compound  case  method  shortest bond length Si-Co [Å]  longest bond length Si-Co [Å]  bond length Si-Si [Å]  bond length Si-N (to the adsorbate) [Å]
bare CoSi2(111), ending in a Si-Co-Si trilayer  surface Si atom (bonded to 3 Co and Si, and to N of the adsorbate; 0.1 Å above the adsorbate-free surface's top heavy atom; one of 2 alike) beside intact adsorbed ZrCp(NMe2)3, coverage 0.91 per nm²  r²SCAN+rVV10  2.26  2.31  2.60  1.87